{"compound": "AlZrHf2", "space_group": "Pmm2", "system": "Ta dopant on a Hf site (TaHf) (next to 4 Al, 6 Hf and 2 Zr), 1/16 substitution", "method": "r2SCAN", "lattice constant a [Å]": 3.138, "lattice constant b [Å]": 4.971, "lattice constant c [Å]": 5.311, "mean distance from the doped site to its 12 nearest neighbours [Å]": 3.055, "change in volume per atom [%]": -0.797}
{"compound": "body-centered cubic V", "system": "substitutional Hf impurity (Hf(V)), 1/32 substitution", "method": "PBE", "lattice constant a [Å]": 3.015, "mean distance from the doped site to its 8 nearest neighbours [Å]": 2.724, "change in volume per atom [%]": 1.935}
{"compound": "HgTe", "space_group": "F-43m", "method": "PBE", "lattice constant a [Å]": 6.656, "density [g/cm³]": 7.391, "mean distance to the nearest neighbour [Å]": 2.882, "mean distance from Hg to its 4 nearest neighbours [Å]": 2.882, "experimental value": "a = 6.46 Å (sphalerite, 298 K), density 8.07 g/cm³ (coloradoite, natural mineral)"}
{"compound": "ordered Ge0.5Si0.5O2", "space_group": "Cmmm", "system": "Ga dopant on a Ge site (GaGe), 1/4 substitution", "method": "r2SCAN", "lattice constant a [Å]": 6.055, "lattice constant b [Å]": 6.164, "lattice constant c [Å]": 2.783, "mean distance from the doped site to its 6 nearest neighbours [Å]": 1.932, "change in volume per atom [%]": 1.247}
{"compound": "Ti2Hf2C3N", "space_group": "R-3m", "method": "PBE", "lattice constant a [Å]": 3.178, "lattice constant c [Å]": 30.80}
{"compound": "ordered In0.5Ga1.5O3", "space_group": "R3", "method": "PBEsol", "lattice constant a [Å]": 5.136, "lattice constant c [Å]": 13.70, "density [g/cm³]": 6.686, "mean distance to the nearest neighbour [Å]": 1.956, "mean distance from Ga to its 6 nearest neighbours [Å]": 2.016}
{"compound": "beta-MoGe2", "method": "PBE", "lattice constant a [Å]": 3.334, "lattice constant c [Å]": 8.285, "density [g/cm³]": 8.699, "mean distance to the nearest neighbour [Å]": 2.692, "shortest distance between two atoms [Å]": 2.682, "experimental value": "a = 3.313, c = 8.195 Å (β, X-ray diffraction), density 8.91 g/cm³ (β, MoSi2 type, X-ray)"}
{"compound": "ordered Ge0.8Si0.2", "space_group": "C2/m", "method": "PBE", "lattice constant a [Å]": 20.94, "lattice constant b [Å]": 4.034, "lattice constant c [Å]": 5.698, "density [g/cm³]": 4.568, "mean distance to the nearest neighbour [Å]": 2.445, "β of the conventional cell [°]": 105.8}
{"compound": "Zn3S2Se", "space_group": "R3", "system": "Bi dopant on a Zn site (BiZn) (site 2 of 4), 1/12 substitution", "method": "PBEsol", "lattice constant a [Å]": 6.773, "lattice constant c [Å]": 19.25, "mean distance from the doped site to its 4 nearest neighbours [Å]": 2.808, "change in volume per atom [%]": 4.732}
{"compound": "PbC2O4", "space_group": "P-1", "method": "rev-vdW-DF2", "lattice constant a [Å]": 5.536, "lattice constant b [Å]": 5.669, "lattice constant c [Å]": 6.841, "density [g/cm³]": 5.319, "mean distance to the nearest neighbour [Å]": 1.440, "mean spacing of the layers [Å]": 4.174}
{"compound": "Pb2CGe", "space_group": "R3m", "method": "PBE", "lattice constant a [Å]": 4.122, "lattice constant c [Å]": 21.27, "density [g/cm³]": 7.942, "mean distance to the nearest neighbour [Å]": 2.448, "shortest distance between two atoms [Å]": 2.307}
{"compound": "YNbB4", "space_group": "Pmmm", "method": "PBEsol", "lattice constant a [Å]": 3.151, "lattice constant b [Å]": 3.519, "lattice constant c [Å]": 5.518}
{"compound": "Hf2SnTe6", "space_group": "P-3m1", "system": "Bi substituting for Sn, 1 in 4", "method": "PBE+D3(BJ)", "lattice constant a [Å]": 3.953, "lattice constant c [Å]": 19.82, "mean distance from the doped site to its 6 nearest neighbours [Å]": 3.037, "change in volume per atom [%]": 0.355}
{"compound": "Pd2LiSb", "space_group": "Fm-3m", "method": "PBE", "lattice constant a [Å]": 6.369}
{"compound": "ordered W0.5Mo0.5SeTe", "space_group": "Pm", "system": "Sb dopant on a Se site (SbSe) (site 3 of 4), with 6.25% antimony", "method": "PBE+D3(BJ)", "lattice constant a [Å]": 6.115, "lattice constant b [Å]": 3.376, "lattice constant c [Å]": 13.18, "mean distance from the doped site to its 3 nearest neighbours [Å]": 2.760, "change in volume per atom [%]": -0.354}
{"compound": "NbScCS", "space_group": "R3m", "system": "B dopant on a C site (BC), with 25% boron", "method": "PBEsol", "lattice constant a [Å]": 3.322, "lattice constant c [Å]": 17.68, "mean distance from the doped site to its 6 nearest neighbours [Å]": 2.277, "change in volume per atom [%]": 1.234}